First-principles data

RPBE ΔSCF on r2SCAN+rVV10 geometries run on clean Si-Co-Si trilayer-terminated CoSi2(111), Al atom (in AlCl2; bonded to 2 Cl, and to Co of the surface) of reacted AlMeCl2 (split into AlCl2 (on Co) and CH3 (on Si)), coverage = 0.91/nm2 (remark: its lab check passed, but had no case like this; its calibration, in a metal, may not carry over; other products may be lower) finished: Al 2p3/2 core-level binding energy relative to E_F (calibrated against one experimental peak) = 73.52 eV
PBEsol ΔSCF on r2SCAN+rVV10 geometries run on amorphous HfO2 with 6.7 OH per nm², Al atom (bonded to C and 2 Cl, and to 2 O of the surface) of intact adsorbed AlMeCl2, coverage 0.84 per nm² (remark: its lab check passed, but had no case like this; one small patch, and a learned potential made the glass; partly dissociated, with a bond stretched by over 18%; its calibration, in a metal, may not carry over) finished: BE(Al 2p3/2) relative to E_vac of the surface prior to adsorption (single-line experimental calibration) = 78.35 eV
PBEsol ΔSCF on r2SCAN+rVV10 geometries run on clean AlN(10-10), surface Al atom (bonded to 4 N, and to Zr of the adsorbate; 1.0 Å below the adsorbate-free surface's top heavy atom) beside reacted ZrCp(NMe2)3 (split into C9H17N2Zr (on Al and N) and C2H6N (on Al)), coverage = 0.59/nm2 (remark: its lab check passed, but had no case like this; its calibration, in a metal, may not carry over; other products may be lower) finished: BE(Al 2p3/2) relative to E_vac of the surface prior to adsorption (single-line experimental calibration) = 77.66 eV
HSE06 ΔSCF on r2SCAN+rVV10 geometries run on hydroxylated bixbyite In2O3(111) surface with 3.4 bridging OH groups per nm², Al atom (in AlCl2; bonded to 2 Cl, and to 2 O of the surface) of the adsorbed product of the step O-H* + AlCl3 → O-AlCl2* + HCl, coverage = 0.56/nm2 (remark: its lab check passed, but had no case like this; its calibration, in a metal, may not carry over; the product may have lower forms) finished: BE(Al 2p3/2) relative to E_vac of the surface prior to adsorption (single-line experimental calibration) = 78.70 eV
r2SCAN ΔSCF on r2SCAN+rVV10 geometries run on bare non-crystalline Al2O3, surface Al atom (bonded to 5 O; 3.0 Å below the adsorbate-free surface's top heavy atom) beside reacted InMe3 (split into C2H6In (on O) and CH3 (on Al)), coverage = 0.90/nm2 (remark: its lab check passed, but had no case like this; one small patch, and a learned potential made the glass; its calibration, in a metal, may not carry over; other products may be lower) finished: BE(Al 2p3/2) relative to E_vac of the surface prior to adsorption (single-line experimental calibration) = 80.03 eV
PBEsol ΔSCF on r2SCAN+rVV10 geometries run on distorted form of the adsorbate-free c-TaN(100) surface, Al atom (bonded to O and 2 C, and to N of the surface) of intact adsorbed AlMe2(OiPr), coverage = 0.65/nm2 (remark: its lab check passed, but had no case like this; the thin slab distorts; the surface is metastable, as it has a lower form; the slab is probably too thin, so it may be 0.4 eV off; its calibration, in a metal, may not carry over) finished: Al 2p3/2 core-level binding energy relative to E_F (calibrated against one experimental peak) = 73.88 eV
PBEsol ΔSCF on r2SCAN+rVV10 geometries run on H-covered Ru(0001) (θ = 1 ML, fcc sites), Al atom (bonded to C and 2 Cl, and to Ru of the surface) of intact adsorbed AlMeCl2, coverage = 0.99/nm2 (remark: its lab check passed, but had no case like this; its calibration, in a metal, may not carry over) finished: Al 2p3/2 core-level binding energy relative to E_F (calibrated against one experimental peak) = 73.10 eV
HSE06 ΔSCF on r2SCAN+rVV10 geometries run on Si0.5Ge0.5(100)-(2×1), with one Cl on each dimer atom, Al atom (in C2H6Al; bonded to 2 C, and to 2 Cl of the surface) of reacted AlMe3 (split into C2H6AlCl (with Cl from the slab, on Cl) and CH3 (on Si)), coverage 0.82 per nm² (remark: its lab check passed, but had no case like this; one random arrangement of the alloy; its calibration, in a metal, may not carry over; other products may be lower) finished: BE(Al 2p3/2) relative to E_vac of the surface prior to adsorption (single-line experimental calibration) = 78.92 eV
PBEsol ΔSCF on r2SCAN+rVV10 geometries run on low-cristobalite SiO2 (101) facet terminated by single silanols at 4.9/nm², Al atom (bonded to 2 C and 2 Cl) of intact adsorbed [AlMe2Cl]2, coverage = 0.61/nm2 (remark: its lab check passed, but had no case like this; partly dissociated, with a bond stretched by over 18%; its calibration, in a metal, may not carry over) finished: BE(Al 2p3/2) relative to E_vac of the surface prior to adsorption (single-line experimental calibration) = 79.11 eV
r2SCAN ΔSCF on r2SCAN+rVV10 geometries run on pristine Al(111), surface Al atom (bonded to 7 Al, and to O of the adsorbate; 0.2 Å above the adsorbate-free surface's top heavy atom) beside intact adsorbed HCOOH, coverage = 0.91/nm2 (remark: its lab check passed, but had no case like this) finished: Al 2p3/2 core-level binding energy relative to E_F (calibrated against one experimental peak) = 72.87 eV, Al 2p3/2 chemical shift referenced to the substrate's own Al 2p3/2 line = 0.22 eV, initial-state Al 2p3/2 chemical shift referenced to the substrate signal = 0.05 eV, final-state (screening) contribution to the Al 2p3/2 binding energy shift from the substrate line = 0.17 eV
HSE06 ΔSCF on r2SCAN+rVV10 geometries run on bare (100)-oriented germanium surface with asymmetric dimers in a primitive (2×2) pattern, Al atom (bonded to 3 Cl, and to Ge of the surface) of intact adsorbed AlCl3, coverage = 0.78/nm2 (remark: its lab check passed, but had no case like this; its calibration, in a metal, may not carry over) finished: BE(Al 2p3/2) relative to E_vac of the surface prior to adsorption (single-line experimental calibration) = 79.04 eV
PBEsol ΔSCF on r2SCAN+rVV10 geometries run on pristine W(110), Al atom (in CH3Al; bonded to C, and to 4 W of the surface) of the adsorbed product of the step AlMe2* → AlMe* + Me* (earlier: AlMe3 monomer dissociates at its bond to Me), coverage = 0.88/nm2 (remark: its lab check passed, but had no case like this; its calibration, in a metal, may not carry over; the product may have lower forms) finished: Al 2p3/2 core-level binding energy relative to E_F (calibrated against one experimental peak) = 71.98 eV